Simulation summary

Sc₂Te₃ in Immm, 300 K by r2SCAN+rVV10 => cubic anharmonic force as a percentage of the harmonic force at classical thermal displacements 19, percent of heat-carrying phonon scattering due to four-phonon processes 9, Wigner coherence term as a percentage of total κL 2
MoTe₂O₇ in P2₁/c, 600 K by r²SCAN => frequency at 50% cumulative lattice thermal conductivity for 100 nm grains 41 cm-1, frequency at 90% cumulative lattice thermal conductivity for 100 nm grains 441 cm-1
Ca₂MgF₆ in P4₂/mnm, 600 K by r²SCAN => lattice contribution to the thermal conductivity parallel to a 2.7 W/m-K, b-axis lattice thermal conductivity 2.7 W/m-K, lattice thermal conductivity along the c axis 3.0 W/m-K
CeHf₃O₈ in P1 by r²SCAN => gravimetric heat capacity (T = 300 K) 0.294 J/(g K)